First-principles data

Q: What does DFT (r2SCAN) give for Al<sub>5</sub>HfNi<sub>2</sub> (I4/mmm) (under biaxial strain of -3% in the (001) plane)?
A: The N(E) within ~0.2 eV of E<sub>F</sub> is 0.259 states/eV per atom, the energy relative to the unstrained structure is 22.76 meV per atom and the average in-plane stress (tensile positive) is -8.939 GPa.

Q: What does DFT (PBEsol) give for Nb2Fe7 (C2/m) (on the lattice of Hf2Fe7)?
A: The N(E) within ~0.2 eV of E<sub>F</sub> is 1.153 states/eV per atom, the spin polarisation in the vicinity of the Fermi level is -30.68 % and the maximum atom-resolved spin moment is 2.116 μ_B.

Task: estimate the DFT (r2SCAN) result for LiS<sub>8</sub> (Cm) (at 1.5 GPa).
Answer: N(E) within ~0.2 eV of E<sub>F</sub> 0.196 states/eV per atom

Task: estimate the DFT (LDA) result for B<sub>2</sub>CrMo (Amm2).
Answer: N(E) within ~0.2 eV of E<sub>F</sub> 0.607 states/eV per atom and ⟨v<sub>F</sub>⟩ 3.984 10⁵ m/s

Q: What does DFT (r2SCAN) give for Ca<sub>2</sub>Ir<sub>4</sub>Sn<sub>3</sub>Zn (P-4m2)?
A: The N(E) within ~0.2 eV of E<sub>F</sub> is 0.386 states/eV per atom, the Voigt–Reuss–Hill shear modulus is 28.23 GPa, the polycrystalline Young's modulus (Hill) is 78.61 GPa, the single-crystal elastic constant C11 is 152.5 GPa, the single-crystal elastic constant C12 is 83.89 GPa and the single-crystal elastic constant C13 is 119.4 GPa.

Q: What does PBEsol+SOC give for AgMn<sub>2</sub>Sc<sub>3</sub> (P4/mmm)?
A: The N(E) within ~0.2 eV of E<sub>F</sub> is 1.158 states/eV per atom, the maximum atom-resolved spin moment is 1.908 μ_B and the maximum on-site orbital magnetic moment (absolute value) is 0.014 μ_B.

Q: What does DFT (LDA) give for cuprous selenide (P-3m1)?
A: The N(E) within ~0.2 eV of E<sub>F</sub> is 0.474 states/eV per atom.

Task: estimate the DFT (PBEsol) result for C<sub>2</sub>Sc<sub>3</sub> (R-3m) (at 5 GPa).
Answer: N(E) within ~0.2 eV of E<sub>F</sub> 0.421 states/eV per atom

Task: estimate the hybrid DFT (HSE06) result for Cu<sub>3</sub>Ti<sub>2</sub> (P4/nmm).
Answer: N(E) within ~0.2 eV of E<sub>F</sub> 0.291 states/eV per atom, spin polarisation in the vicinity of the Fermi level -1.45 % and maximum atom-resolved spin moment 0.474 μ_B

Q: What does DFT (PBEsol) give for Co<sub>2</sub>Ni<sub>3</sub>Pt<sub>2</sub> (Cmmm)?
A: The N(E) within ~0.2 eV of E<sub>F</sub> is 1.263 states/eV per atom, the spin polarisation in the vicinity of the Fermi level is -69.99 % and the maximum atom-resolved spin moment is 1.789 μ_B.

Q: What does r²SCAN+SOC give for CoV (Pm-3m)?
A: The N(E) within ~0.2 eV of E<sub>F</sub> is 0.531 states/eV per atom, the maximum atom-resolved spin moment is 1.473 μ_B and the maximum on-site orbital magnetic moment (absolute value) is 0.039 μ_B.

Q: What does DFT (PBEsol) give for AuCaP (I-4m2)?
A: The N(E) within ~0.2 eV of E<sub>F</sub> is 0.267 states/eV per atom, the Voigt–Reuss–Hill shear modulus is 27.55 GPa, the polycrystalline Young's modulus (Hill) is 74.27 GPa, the single-crystal elastic constant C11 is 110.5 GPa, the single-crystal elastic constant C12 is 53.41 GPa and the single-crystal elastic constant C13 is 63.87 GPa.

Task: estimate the optB88-vdW result for CuSiY (P4/nmm).
Answer: N(E) within ~0.2 eV of E<sub>F</sub> 0.355 states/eV per atom

Task: estimate the DFT (r2SCAN) result for D0a NbPt<sub>3</sub>.
Answer: N(E) within ~0.2 eV of E<sub>F</sub> 0.560 states/eV per atom

Task: estimate the LAK result for AuHf<sub>2</sub>Ni<sub>2</sub> (P4/mbm).
Answer: N(E) within ~0.2 eV of E<sub>F</sub> 0.492 states/eV per atom

Q: What does v2-sregTM give for Ge<sub>2</sub>Pb<sub>3</sub>RuY<sub>3</sub> (P-62m)?
A: The N(E) within ~0.2 eV of E<sub>F</sub> is 0.497 states/eV per atom.

Task: estimate the TM result for FeGe<sub>2</sub>ScZr (C2/m).
Answer: N(E) within ~0.2 eV of E<sub>F</sub> 0.694 states/eV per atom

Q: What does DFT (PBEsol) give for Cr<sub>2</sub>Ta<sub>5</sub> (R-3m) (under biaxial strain of +0.75% in the (0001) plane)?
A: The N(E) within ~0.2 eV of E<sub>F</sub> is 1.075 states/eV per atom, the energy relative to the unstrained structure is 1.646 meV per atom and the average in-plane stress (tensile positive) is 2.412 GPa.

Task: estimate the SCAN+rVV10 result for Ba<sub>2</sub>CaO<sub>6</sub>Os (I4/m) (remark: not the ground state).
Answer: N(E) within ~0.2 eV of E<sub>F</sub> 0.437 states/eV per atom, spin polarisation in the vicinity of the Fermi level 99.99 % and maximum atom-resolved spin moment 1.378 μ_B

Q: What does DFT (PBEsol) give for AsSSbTe<sub>2</sub> (Cm)?
A: The N(E) within ~0.2 eV of E<sub>F</sub> is 0.106 states/eV per atom.

Q: What does vdW-DF-C09 give for Mn$_2$C (#194)?
A: The N(E) within ~0.2 eV of E<sub>F</sub> is 0.483 states/eV per atom.

Q: What does r²SCAN+rVV10 give for titanium monoboride (Pnma) (+4.5% strain along the [100] axis, no transverse cell relaxation)?
A: The N(E) within ~0.2 eV of E<sub>F</sub> is 0.469 states/eV per atom, the energy relative to the unstrained structure is 27.54 meV per atom and the uniaxial normal stress (compression negative) is 17.87 GPa.

Q: What does OFR2 give for ZrTaSe2Te2 (P-3m1) (at 2 GPa)?
A: The N(E) within ~0.2 eV of E<sub>F</sub> is 0.476 states/eV per atom.

Q: What does DFT (PBEsol) give for CoMnSb<sub>2</sub>Ti<sub>2</sub> (R3m)?
A: The N(E) within ~0.2 eV of E<sub>F</sub> is 0.857 states/eV per atom, the spin polarisation in the vicinity of the Fermi level is -73.59 % and the maximum atom-resolved spin moment is 1.731 μ_B.

Task: estimate the DFT (LDA) result for GeRe<sub>8</sub> (I4/mmm).
Answer: N(E) within ~0.2 eV of E<sub>F</sub> 0.726 states/eV per atom

Q: What does DFT (r2SCAN) give for AlB2-type tantalum diboride (P6/mmm) (sheared by +1.2% between the [0001] and [11-20] axes)?
A: The N(E) within ~0.2 eV of E<sub>F</sub> is 0.322 states/eV per atom, the ⟨v<sub>F</sub>⟩ is 9.081 10⁵ m/s, the energy relative to the unstrained structure is 0.966 meV per atom and the shear stress is 2.695 GPa.

Task: estimate the optB88-vdW result for Co<sub>2</sub>Ta (Fd-3m) (-4.5% uniaxial strain parallel to [111]).
Answer: N(E) within ~0.2 eV of E<sub>F</sub> 1.503 states/eV per atom, spin polarisation in the vicinity of the Fermi level -5.91 % and maximum atom-resolved spin moment 0.182 μ_B

Task: estimate the DFT (PBEsol) result for Cd<sub>2</sub>PtSn (Cmc2<sub>1</sub>) (+0.5% uniaxial strain parallel to [001]).
Answer: N(E) within ~0.2 eV of E<sub>F</sub> 0.338 states/eV per atom

Q: What does DFT (r2SCAN) give for CoMoTiW (Imm2) (+1% strain along the [010] axis, no transverse cell relaxation)?
A: The N(E) within ~0.2 eV of E<sub>F</sub> is 0.720 states/eV per atom, the ⟨v<sub>F</sub>⟩ is 4.142 10⁵ m/s, the spin polarisation in the vicinity of the Fermi level is 22.42 % and the maximum atom-resolved spin moment is 1.532 μ_B.

Q: What does DFT (LDA) give for Ir<sub>3</sub>Y<sub>2</sub>Zr (P4/mmm) (under biaxial strain of -2% in the (001) plane) (remark: doubtful)?
A: The N(E) within ~0.2 eV of E<sub>F</sub> is 0.404 states/eV per atom.

Q: What does DFT (PBEsol) give for Ni<sub>2</sub>Pd (P-3m1) (under biaxial strain of +1.5% in the (0001) plane) (remark: doubtful)?
A: The N(E) within ~0.2 eV of E<sub>F</sub> is 1.682 states/eV per atom and the energy relative to the unstrained structure is 6.208 meV per atom.

Q: What does GAM give for MgPd5Hg2 (I4/mmm) (remark: doubtful: it relaxed to a cell whose proportions differ from the given one's by over 8%)?
A: The N(E) within ~0.2 eV of E<sub>F</sub> is 0.293 states/eV per atom.